A zinc-on-aluminum substitution in beta-Al₂TiO₅ (substituted fraction x = 1/12) was studied in r2SCAN+D3(BJ), where its total magnetization of the cell equals 1 μB and its maximum site-projected spin moment equals 0.249 μB.

the BeZnSn₂As₄ (100) surface (space group I-4, tetragonal) (8.6 Å thick film) was studied in DFT-PBEsol, where its CBM depth below vacuum equals 4.28 eV.

Ba₂Ag₃ZnAl₄ (space group P-4m2, tetragonal) was studied in r2SCAN+SOC, where its N(E) within ~0.4 eV of EF equals 0.556 states/eV per atom.

Within SevenNet-l3i5 (machine-learned potential), VFePtPd (space group I-4m2, tetragonal) (remark: without LO-TO splitting) is found to have a highest optical phonon frequency at Γ of 213 cm-1.

Within HSE12s, the KLiCu₂Br₄ (001) surface (space group I222, orthorhombic) (8.3 Å thick film) is found to have a computed energy band gap of 4.09 eV.

A neutral indium vacancy in Au₃Ag₂In (space group P-6m2, hexagonal) (24-atom supercell, elemental reference states) was studied in MS-PBEl (remark: doubtful: it includes the strain energy of another functional's geometry), where its energy of formation equals 0.01 eV.

Within DFT-PBEsol, the AgIn₂PSe₂ (100) surface (space group I-4m2, tetragonal) (8.4 Å thick film) is found to have an E_vac − E_VBM of 4.60 eV.

A neutral niobium vacancy (next to 1 Ge and 13 Nb) in Nb₈Ge (space group Fmmm, orthorhombic) (supercell size: 36 atoms) was studied in DFT-r2SCAN, where its average outward breathing displacement of the defect's nearest neighbours equals -0.038 Å and its largest displacement of a host atom equals 0.300 Å.

the Au₈CuIn₂ (001) surface (space group Immm, orthorhombic) (5.9 Å thick film) was studied in DFT-PBEsol (remark: doubtful), where its electron work function equals 4.83 eV.

A neutral antimony vacancy (site 2 of 2) in Al₃PAsSb (space group C222, orthorhombic) (72-atom supercell, elemental reference states) was studied in DFT-HSE06 (remark: doubtful: it includes the strain energy of another functional's geometry), where its energy of formation equals 2.70 eV.

Neutral antisite calcium on the scandium sublattice (site 1 of 2) in CaSc₄Se₅ (space group C2/m, monoclinic) (30-atom supercell, elemental reference states) was studied in DFT (LDA) (remark: doubtful: it includes the strain energy of another functional's geometry), where its energy of formation equals -0.57 eV.

Within DFT-PBEsol, a cobalt-on-nickel substitution in NiZnAs (space group F-43m, cubic) (substituted fraction x = 1/8) is found to have a N(E) within ~0.4 eV of EF of 0.486 states/eV per atom.

Within DFT-HSE06, the fluorite CeO₂ (110) surface (9.5 Å thick film) is found to have a mean nearest-neighbour distance of 2.252 Å, an extent of the slab's atomic coordinates along the surface normal of 7.548 Å and a minimum nearest-neighbour distance of 2.189 Å.

Within r2SCAN+SOC, substitutional yttrium in Bi-I (substituted fraction x = 1/32) (remark: doubtful) is found to have a N(E) within ~0.4 eV of EF of 0.254 states/eV per atom.

Within r2SCAN+rVV10, an antimony-on-lead substitution (site 1 of 4) in Pb₄S₃Te (space group Pm, monoclinic) (substituted fraction x = 1/16) is found to have an a-axis lattice constant of 6.112 Å, a length of lattice vector b of 4.309 Å, a unit-cell parameter c of 8.654 Å, a ⟨dNN⟩ (dopant site, 6-fold coordination) of 3.029 Å and a relative change in mean atomic volume of -0.681 %.

Sr2InSn (space group Fm-3m) was studied in PET-OMat-S (machine-learned potential), where its second-order elastic constant C11 equals 26.51 GPa, its second-order elastic constant C12 equals 26.93 GPa and its second-order elastic constant C44 equals 24.62 GPa.